Calculated properties

Within r²SCAN+rVV10, tetragonal Ge4 Nb3 Sb2 Sn2 Ta1 (space group I4mm) is found to have an electronic DOS in a window of about ±0.4 eV centered on the Fermi energy of 0.314 states/eV per atom.

trigonal C1 Hf1 Mo5 N5 (space group P3m1) (-2.25% isotropic strain within the (0001) plane) was studied in r²SCAN+rVV10, where its electronic DOS in a window of about ±0.4 eV centered on the Fermi energy equals 0.379 states/eV per atom, its elastic strain energy equals 22.21 meV/atom and its average in-plane stress (σxx + σyy)/2 (tensile > 0) equals -15.95 GPa.

trigonal Nb1 Se1 Te1 (space group P3m1) (+2.25% isotropic strain within the (0001) plane) was studied in PBE+D3(BJ) (remark: doubtful), where its electronic DOS in a window of about ±0.4 eV centered on the Fermi energy equals 0.757 states/eV per atom.

hexagonal Co6 Ge6 Hf1 (space group P6/mmm) was studied in PBEsol, where its electronic DOS in a window of about ±0.4 eV centered on the Fermi energy equals 0.701 states/eV per atom.